crystal & space group & case & theory & theoretical smallest direct gap [eV] \\
\hline
beta-Ge3N4 & P63/m & (0001) surface, 6.2 Å film & PBE+D3(BJ) & 1.075 \\